Computed values

Formula; Space group; System; Functional; Remark; Formation energy [eV]
V2AlC MAX phase; P63/mmc; neutral vanadium-site vacancy (v_{V}), 32-atom host supercell, chemical potentials taken from the elemental phases; revTPSS; doubtful: it includes the strain energy of another functional's geometry; 4.05
brucite-type CdH2O2; -; neutral O-site vacancy (VO), 30-atom host supercell, chemical potentials taken from the elemental phases; r2SCAN+rVV10; -; 3.65
TiMo; Cmmm; neutral Ti-site vacancy (VTi), supercell of 32 atoms, under molybdenum-rich conditions; MACE-MPA-0 (machine-learned potential); -; 2.61
GaAlAs2; R3m; neutral As-site vacancy (VAs) (next to 4 Ga), 32-atom host supercell, chemical potentials taken from the elemental phases; r2SCAN+D3(BJ); doubtful: it includes the strain energy of another functional's geometry; 3.70
Au2InGa2; P63/mmc; neutral antisite Au on the In sublattice (AuIn), 30-atom host supercell, chemical potentials taken from the elemental phases; SevenNet-l3i5 (machine-learned potential); -; 0.56
Ta3W4; R3; neutral antisite W on the Ta sublattice (WTa), supercell of 35 atoms, under tungsten-rich conditions; r²SCAN; -; -0.31
EuGe2-type BaSi2; -; neutral Si-site vacancy (VSi), supercell of 54 atoms, under silicon-rich conditions; r²SCAN; -; 0.98
hexagonal BaCoO3; -; neutral O-site vacancy (VO), 30-atom host supercell, chemical potentials taken from the elemental phases; PBEsol; -; 2.34
Mg3CdZn2Se6; P3m1; neutral Se-site vacancy (VSe) (site 2 of 6), 36-atom host supercell, chemical potentials taken from the elemental phases; SevenNet-l3i5+D3(BJ) (machine-learned potential); -; 3.93
ZrTaC2; R-3m; neutral Ta vacancy, 28-atom cell, from the pure elements; MACE-MPA-0 (machine-learned potential); -; 6.16
Tl2O; -; neutral O-site vacancy (VO) in a sheet, supercell of 36 atoms, under oxygen-rich conditions; r²SCAN; -; 2.56
NaTlSb2Te4; P-1; neutral antisite Tl on the Te sublattice (TlTe) (next to 2 Na, 3 Sb and 1 Tl), 32-atom host supercell, chemical potentials taken from the elemental phases; MACE-MPA-0 (machine-learned potential); -; 1.18
IrCuAl4; I422; neutral Cu-site vacancy (VCu), 24-atom host supercell, chemical potentials taken from the elemental phases; PBE; doubtful: it includes the strain energy of another functional's geometry; 0.87
WMoO6; P4cc; neutral antisite Mo on the W sublattice (MoW), 32-atom host supercell, chemical potentials taken from the elemental phases; LDA; doubtful: it includes the strain energy of another functional's geometry; 1.10
TiSnS3Se; P3m1; neutral antisite Se on the Sn sublattice (SeSn), 24-atom host supercell, chemical potentials taken from the elemental phases; MACE-MPA-0 (machine-learned potential); doubtful: it includes the strain energy of another functional's geometry; 1.74
FeB-type HfSi; Pnma; neutral Hf-site vacancy (VHf), supercell of 32 atoms, under hafnium-rich conditions; r²SCAN; -; 3.67
ZrMoS4; P-6m2; neutral antisite Mo on the S sublattice (MoS) (next to 3 Mo), 24-atom host supercell, chemical potentials taken from the elemental phases; optB88-vdW; -; 4.20
InGa3Te2Se2; P3m1; neutral Ga self-interstitial (Ga_{i}), 32-atom host supercell, chemical potentials taken from the elemental phases; PBE+D3; doubtful: it includes the strain energy of another functional's geometry; 1.31
V2S2SeTe; P3m1; neutral vanadium-site vacancy (v_{V}) (next to 6 S), 36-atom host supercell, chemical potentials taken from the elemental phases; SevenNet-l3i5 (machine-learned potential); doubtful: it includes the strain energy of another functional's geometry; 4.07
α-Ge3N4; -; neutral N-site vacancy (VN) (site 4 of 4), supercell of 28 atoms, under germanium-rich conditions; PBE+D3(BJ); doubtful: it includes the strain energy of another functional's geometry; 2.62
zinc blende GaBi; -; neutral antisite Ga on the Bi sublattice (GaBi), supercell of 32 atoms, under gallium-rich conditions; PBE; -; 0.48
ScRuFe2O6; R3; neutral Fe vacancy (3-fold site), 40-atom cell, from the pure elements; PBE; doubtful; 1.66
Ge3Si2C; Cm; neutral Ge-site vacancy (VGe) (site 2 of 6), 36-atom host supercell, chemical potentials taken from the elemental phases; PBEsol; -; 1.18
2H-SiC; P63mc; neutral Li interstitial (Li_{i}), 36-atom supercell at +1.5% equibiaxial strain parallel to (0001), C-rich growth conditions; PBE+D4; doubtful: it includes the strain energy of another functional's geometry; 2.72
GaAlN2; P3m1; neutral Al vacancy, 36-atom cell, from the pure elements; PBE; -; 8.88
InGa2Al3P6; P31m; neutral P-site vacancy (VP) (next to 3 Al and 1 Ga), 36-atom host supercell, chemical potentials taken from the elemental phases; WC; doubtful: it includes the strain energy of another functional's geometry; 4.16
Al3As2Sb; I-4m2; neutral Sb-site vacancy (VSb), 30-atom host supercell, chemical potentials taken from the elemental phases; revPBE+D3(BJ); doubtful: it includes the strain energy of another functional's geometry; 3.01
CoNiAl2; P4/mmm; neutral Al-site vacancy (VAl), 32-atom host supercell, chemical potentials taken from the elemental phases; PBE; -; 2.79
IrWO5; Amm2; neutral Li interstitial (Li_{i}), 28-atom host supercell, chemical potentials taken from the elemental phases; PBEsol; -; -2.06
Ti2WMoSi4; Pmm2; neutral antisite W on the Ti sublattice (WTi) (next to 4 Mo, 6 Si and 2 Ti), 32-atom host supercell, chemical potentials taken from the elemental phases; r²SCAN; -; 1.36
WMoSe3Te; P3m1; neutral Mo-site vacancy (VMo) (next to 3 Se and 3 Te), 36-atom host supercell, chemical potentials taken from the elemental phases; r2SCAN+D3(BJ); -; 4.15
W2MoSi6; C222; neutral antisite Si on the Mo sublattice (SiMo), 36-atom host supercell, chemical potentials taken from the elemental phases; PBEsol; -; 4.68